Computed values

Calculations on Li2CoFeO4 [I-4m2] with r²SCAN yield an atomic volume of 8.7 Å³ per atom.